Ba$_{2}$CdCl$_{6}$ (P2$_{1}$/c) was studied in r²SCAN+rVV10 shifted to the HSE06 gap, where its RI (long-wavelength limit) equals 1.78, its high-frequency dielectric constant ε$_{∞}$ equals 3.18, its n(589 nm) equals 1.81, its long-wavelength Δn equals 0.024, its birefringence at 589 nm equals 0.026 and its Abbe no. equals 42.
Ni$_{2}$Pd$_{3}$O$_{8}$ (C2/m) was studied in r²SCAN+U shifted to the HSE06 gap, where its RI (long-wavelength limit) equals 2.79, its high-frequency dielectric constant ε$_{∞}$ equals 7.80, its n(589 nm) equals 3.10, its long-wavelength Δn equals 0.185, its birefringence at 589 nm equals 0.237 and its direct absorption edge (α = 1 μm⁻¹) equals 2.54 eV.
alpha-BaSn(PO$_{4}$)$_{2}$ was studied in r²SCAN shifted to the HSE06 gap, where its RI (long-wavelength limit) equals 1.65, its high-frequency dielectric constant ε$_{∞}$ equals 2.72, its n(589 nm) equals 1.66, its long-wavelength Δn equals 0.041, its birefringence at 589 nm equals 0.043 and its Abbe no. equals 68.
Within r²SCAN+rVV10 shifted to the HSE06 gap, Si(SO$_{4}$)$_{2}$ (C2/m) is found to have a RI (long-wavelength limit) of 1.62, a high-frequency dielectric constant ε$_{∞}$ of 2.61, a n(589 nm) of 1.63, a long-wavelength Δn of 0.111, a birefringence at 589 nm of 0.115 and an Abbe no. of 86.
Within r²SCAN shifted to the HSE06 gap, Tl$_{2}$NiPt$_{3}$Se$_{6}$ (P$\bar{3}$m1) is found to have a RI (long-wavelength limit) of 5.18, a high-frequency dielectric constant ε$_{∞}$ of 26.8, a n(589 nm) of 3.95, a long-wavelength Δn of 0.593, a birefringence at 589 nm of 0.057 and a direct absorption edge (α = 1 μm⁻¹) of 0.40 eV.
Within r²SCAN shifted to the HSE06 gap, K$_{3}$Sc$_{3}$HfS$_{8}$ (R$\bar{3}$m) is found to have a RI (long-wavelength limit) of 2.29, a high-frequency dielectric constant ε$_{∞}$ of 5.24, a n(589 nm) of 2.44, a long-wavelength Δn of 0.193, a birefringence at 589 nm of 0.269 and a direct absorption edge (α = 1 μm⁻¹) of 3.37 eV.
Within r²SCAN+rVV10 shifted to the HSE06 gap, Rb$_{2}$ThCl$_{8}$ (C2/m) is found to have a RI (long-wavelength limit) of 1.69, a high-frequency dielectric constant ε$_{∞}$ of 2.86, a n(589 nm) of 1.73, a long-wavelength Δn of 0.248, a birefringence at 589 nm of 0.288 and an Abbe no. of 28.
Within r²SCAN shifted to the HSE06 gap, Sc2S3 (Pnma) is found to have a RI (long-wavelength limit) of 2.76, a high-frequency dielectric constant ε$_{∞}$ of 7.59, a n(589 nm) of 3.03, a long-wavelength Δn of 0.106, a birefringence at 589 nm of 0.145 and a direct absorption edge (α = 1 μm⁻¹) of 2.71 eV.
Within r²SCAN+U shifted to the HSE06 gap, Ni2Fe3Cr(PO4)6 (R3) is found to have a RI (long-wavelength limit) of 2.36, a high-frequency dielectric constant ε$_{∞}$ of 5.57, a n(589 nm) of 1.45, a long-wavelength Δn of 0.241, a birefringence at 589 nm of 0.302 and a direct absorption edge (α = 1 μm⁻¹) of 1.09 eV.
Within r²SCAN shifted to the HSE06 gap, Tl$_{3}$Cd$_{2}$SbO$_{6}$ (C2/m) is found to have a RI (long-wavelength limit) of 2.58, a high-frequency dielectric constant ε$_{∞}$ of 6.67, a n(589 nm) of 2.94, a long-wavelength Δn of 0.078, a birefringence at 589 nm of 0.070 and a direct absorption edge (α = 1 μm⁻¹) of 2.21 eV.
Within r²SCAN shifted to the HSE06 gap, Sr$_{3}$PrRhO$_{6}$ (R$\bar{3}$c) is found to have a RI (long-wavelength limit) of 2.06, a high-frequency dielectric constant ε$_{∞}$ of 4.25, a n(589 nm) of 2.11, a long-wavelength Δn of 0.122, a birefringence at 589 nm of 0.135 and an Abbe no. of 27.
Within r²SCAN shifted to the HSE06 gap, melilite-type Gd$_{2}$Be$_{2}$GeO$_{7}$ is found to have a RI (long-wavelength limit) of 1.85, a high-frequency dielectric constant ε$_{∞}$ of 3.43, a n(589 nm) of 1.87, a long-wavelength Δn of 0.031, a birefringence at 589 nm of 0.034 and an Abbe no. of 57.
Within r²SCAN+U shifted to the HSE06 gap, GdFeO3-type bismuth manganite is found to have a RI (long-wavelength limit) of 2.67, a high-frequency dielectric constant ε$_{∞}$ of 7.11, a n(589 nm) of 3.02, a long-wavelength Δn of 0.111, a birefringence at 589 nm of 0.279 and a direct absorption edge (α = 1 μm⁻¹) of 2.17 eV.
YTeBr (Pmmn) was studied in r²SCAN+rVV10 shifted to the HSE06 gap, where its RI (long-wavelength limit) equals 2.39, its high-frequency dielectric constant ε$_{∞}$ equals 5.72, its n(589 nm) equals 2.63, its long-wavelength Δn equals 0.311, its birefringence at 589 nm equals 0.502 and its direct absorption edge (α = 1 μm⁻¹) equals 2.78 eV.
InUCl$_{5}$ (C2/c) was studied in r²SCAN+U shifted to the HSE06 gap, where its RI (long-wavelength limit) equals 1.80, its high-frequency dielectric constant ε$_{∞}$ equals 3.26, its n(589 nm) equals 1.86, its long-wavelength Δn equals 0.092, its birefringence at 589 nm equals 0.113 and its Abbe no. equals 17.
Within r²SCAN+U shifted to the HSE06 gap, Ag$_{2}$Ni$_{2}$TeO$_{6}$ (C2/m) is found to have a RI (long-wavelength limit) of 2.09, a high-frequency dielectric constant ε$_{∞}$ of 4.38, a n(589 nm) of 2.17, a long-wavelength Δn of 0.027, a birefringence at 589 nm of 0.032 and a direct absorption edge (α = 1 μm⁻¹) of 2.99 eV.
Within r²SCAN shifted to the HSE06 gap, RbSc(SeO$_{4}$)$_{2}$ (P$\bar{3}$) is found to have a RI (long-wavelength limit) of 1.66, a high-frequency dielectric constant ε$_{∞}$ of 2.75, a n(589 nm) of 1.68, a long-wavelength Δn of 0.011, a birefringence at 589 nm of 0.011 and an Abbe no. of 50.
alpha-tin(II) pyrophosphate was studied in r²SCAN shifted to the HSE06 gap, where its RI (long-wavelength limit) equals 1.83, its high-frequency dielectric constant ε$_{∞}$ equals 3.34, its n(589 nm) equals 1.87, its long-wavelength Δn equals 0.037, its birefringence at 589 nm equals 0.041 and its Abbe no. equals 26.
Within r²SCAN shifted to the HSE06 gap, RbLiMgO$_{2}$ (C2/m) is found to have a RI (long-wavelength limit) of 1.68, a high-frequency dielectric constant ε$_{∞}$ of 2.81, a n(589 nm) of 1.70, a long-wavelength Δn of 0.034, a birefringence at 589 nm of 0.037 and an Abbe no. of 41.
Within r²SCAN+rVV10 shifted to the HSE06 gap, C$_{15}$H$_{15}$ClN$_{2}$O$_{3}$ (P$\bar{1}$) is found to have a RI (long-wavelength limit) of 1.73, a high-frequency dielectric constant ε$_{∞}$ of 3.00, a n(589 nm) of 1.78, a long-wavelength Δn of 0.250, a birefringence at 589 nm of 0.310 and an Abbe no. of 20.
C$_{13}$H$_{12}$ClN$_{3}$O$_{3}$ (Cc) was studied in r²SCAN+rVV10 shifted to the HSE06 gap, where its RI (long-wavelength limit) equals 1.88, its high-frequency dielectric constant ε$_{∞}$ equals 3.53, its n(589 nm) equals 1.97, its long-wavelength Δn equals 0.500, its birefringence at 589 nm equals 0.625 and its Abbe no. equals 11.
HfS$_{2}$ (hafnium disulphide) (R$\bar{3}$m) was studied in r²SCAN+rVV10 shifted to the HSE06 gap, where its RI (long-wavelength limit) equals 2.74, its high-frequency dielectric constant ε$_{∞}$ equals 7.48, its n(589 nm) equals 3.05, its long-wavelength Δn equals 0.375, its birefringence at 589 nm equals 0.515 and its direct absorption edge (α = 1 μm⁻¹) equals 2.83 eV. In the lab, HfS2 (P-3m1) shows a refractive index of 2.49 and an electronic permittivity of 6.2 (in the basal plane, infrared reflectivity).
C$_{28}$H$_{24}$N$_{2}$O$_{4}$S$_{4}$ (P$\bar{1}$) was studied in r²SCAN+rVV10 shifted to the HSE06 gap, where its RI (long-wavelength limit) equals 2.13, its high-frequency dielectric constant ε$_{∞}$ equals 4.56, its long-wavelength Δn equals 1.073, its birefringence at 589 nm equals 1.023, its direct absorption edge (α = 1 μm⁻¹) equals 1.94 eV and its calculated offset of the absorption onset above the band gap equals 0.21 eV.
Within r²SCAN+rVV10 shifted to the HSE06 gap, Cs$_{2}$SnSbH (P2$_{1}$/m) is found to have a RI (long-wavelength limit) of 2.56, a high-frequency dielectric constant ε$_{∞}$ of 6.57, a n(589 nm) of 3.19, a long-wavelength Δn of 0.569, a birefringence at 589 nm of 1.380 and a direct absorption edge (α = 1 μm⁻¹) of 1.44 eV.